Crystal; Case; Theory; Remark; Result
BP (F-43m) with Be on 3.12% of the B sites (1.3×10²¹ cm⁻³); periodic array of neutral dopants, at the undoped r2SCAN lattice, no spin-orbit coupling; r2SCAN; the same calculation in HSE06 missed its lab check; "computed band gap change of the undoped host at the same hole concentration in a jellium background 0.020 eV; m*_opt (undoped host + jellium, same hole concentration) 0.417 m_e; unscreened plasmon energy of the undoped host at matched hole density in a homogeneous neutralizing background 2.11 eV"
bulk AlSb (F-43m) in which C substitutes for 6.25% of the Sb (N_C = 1.1×10²¹ cm⁻³); without spin-orbit coupling, r2SCAN+rVV10 cell size and shape kept as before doping, periodically spaced neutral dopants; LAK on r2SCAN geometries; the same calculation in HSE06 missed its lab check; "computed band gap change of the undoped host at the same hole concentration in a jellium background 0.028 eV; m*_opt (undoped host + jellium, same hole concentration) 0.449 m_e; unscreened plasmon energy of the undoped host at matched hole density in a homogeneous neutralizing background 1.81 eV"
α-Ga2O3 (R-3c) with 1.04 % of the O atoms substituted by F, i.e. 6.5×10²⁰ F per cm³; periodic charge-neutral doping, pristine r2SCAN lattice constants, SOC not included; r2SCAN; the same calculation in HSE06 missed its lab check; "computed electron-induced band gap change in the pristine host (jellium model, equal carrier density) -0.009 eV; conductivity effective mass of the undoped host with an equal electron concentration in jellium 0.373 m_e; unscreened plasma frequency of the undoped host with the same number of electrons in a jellium background 1.55 eV"
InAlP2 (P-4m2) with Be on 3.12% of the In sites (3.4×10²⁰ cm⁻³); ordered alloy, periodic array of neutral dopants, at the undoped r2SCAN lattice, no spin-orbit coupling; LAK on r2SCAN geometries; the same calculation in HSE06 missed its lab check; "computed band gap change of the undoped host at the same hole concentration in a jellium background 0.012 eV; m*_opt (undoped host + jellium, same hole concentration) 0.637 m_e; unscreened plasmon energy of the undoped host at matched hole density in a homogeneous neutralizing background 0.858 eV"
GaAlAs2 (P-4m2) with C on 3.12% of the As sites (6.8×10²⁰ cm⁻³); ordered alloy, periodic array of neutral dopants, at the undoped r2SCAN lattice, no spin-orbit coupling; LAK on r2SCAN geometries; the same calculation in HSE06 missed its lab check; "computed band gap change of the undoped host at the same hole concentration in a jellium background 0.009 eV; increase in the absorption threshold energy on adding the same number of holes to the undoped host in jellium 0.226 eV; m*_opt (undoped host + jellium, same hole concentration) 0.500 m_e; unscreened plasmon energy of the undoped host at matched hole density in a homogeneous neutralizing background 1.37 eV"
Be-doped Si (Fd-3m, 3.12 at.% substitutional Be, 1.5×10²¹ cm⁻³); periodic charge-neutral doping, pristine r2SCAN lattice constants, SOC not included; r2SCAN; the same calculation in HSE06 missed its lab check; "computed band gap change of the undoped host at the same hole concentration in a jellium background 0.063 eV; m*_opt (undoped host + jellium, same hole concentration) 0.438 m_e; unscreened plasmon energy of the undoped host at matched hole density in a homogeneous neutralizing background 3.12 eV"
InAlP2 (P-4m2) at a substitutional Si doping level of 1.4×10²¹/cm³ (12.5% of In positions); ordered alloy supercell, periodic charge-neutral doping, pristine r2SCAN lattice constants, SOC not included; TASK on r2SCAN geometries; "the same calculation in HSE06 missed its lab check; the band edge that is followed isn't the host's outermost in this method"; computed electron-induced band gap change in the pristine host (jellium model, equal carrier density) -0.070 eV
CdTe (F-43m) with Al on 1.56% of the Cd sites (2.3×10²⁰ cm⁻³); periodic array of neutral dopants, at the undoped r2SCAN+rVV10 lattice, no spin-orbit coupling; LAK on r2SCAN geometries; the same calculation in HSE06 missed its lab check; "computed electron-induced band gap change in the pristine host (jellium model, equal carrier density) -0.002 eV; upward shift of the absorption onset energy (pristine host, same electron density, uniform neutralising background) 0.818 eV; conductivity effective mass of the undoped host with an equal electron concentration in jellium 0.276 m_e; unscreened plasma frequency of the undoped host with the same number of electrons in a jellium background 1.06 eV"
cubic SrTiO3 (Pm-3m) with Ta on 3.7% of the Ti sites (6.2×10²⁰ cm⁻³); periodic array of neutral dopants, at the undoped r2SCAN lattice, no spin-orbit coupling; TASK on r2SCAN geometries; "the same calculation in HSE06 missed its lab check; forms that distort the whole host were lower"; "computed electron-induced band gap change in the pristine host (jellium model, equal carrier density) 0.059 eV; conductivity effective mass of the undoped host with an equal electron concentration in jellium 0.746 m_e; unscreened plasma frequency of the undoped host with the same number of electrons in a jellium background 1.07 eV"
2H-MoS2 (P63/mmc) with Ta on 3.12% of the Mo sites (5.8×10²⁰ cm⁻³); bulk layered crystal, periodic array of neutral dopants, at the undoped r2SCAN+rVV10 lattice, no spin-orbit coupling; HSE06 on r2SCAN+rVV10 geometries; this method missed its lab check; "computed band gap change of the undoped host at the same hole concentration in a jellium background -0.048 eV; m*_opt (undoped host + jellium, same hole concentration) 0.764 m_e; unscreened plasmon energy of the undoped host at matched hole density in a homogeneous neutralizing background 1.02 eV"